* the gas-phase ligand exchange GeCl4 + BBr3 → GeBrCl3 + BBr2Cl: ωB97M-V//ωB97X-D3(BJ) (remark: not checked against measurements) reaction enthalpy at 298 K -18.1 kJ/mol, Gibbs energy of reaction at 100 °C and 1 bar -25.5 kJ/mol, Gibbs energy of reaction at 200 °C and 1 bar -27.4 kJ/mol, Gibbs energy of reaction at 300 °C and 1 bar -29.3 kJ/mol, Gibbs energy of reaction at 400 °C and 1 bar -31.2 kJ/mol